DFT results

Crystal; Symmetry; Case; Theory; Remark; Result; lab value
Ca3Cr2Si3O12; Ia-3d; -; revPBE; -; bulk modulus B 133 GPa; bulk modulus = 155 GPa (uvarovite, powder, 298 K, Birch fit with B' fixed at 5, high-pressure X-ray diffraction)
Ba3NiTa2O9; P-3m1, trigonal; -; r2SCAN0; -; formation energy from the elements -3.18 eV/atom; -
antifluorite Mg2Sn; -; on the r2SCAN structure; r2SCAN with spin-orbit coupling, by independent particles and with the shift to HSE06's gap, where absorption reaches 1 per μm; by direct transitions alone, 1.86 eV above the indirect gap; calculated optical gap 1.90 eV; band gap = 0.33 eV (antifluorite, 0 K)
KI; Fm-3m, cubic; on the r2SCAN+rVV10 structure; r2SCAN meta-GGA; of the electrons alone, at long wavelengths; "refractive index 1.67; double refraction 0.000"; refractive index = 1.667 (cubic, at 589 nm)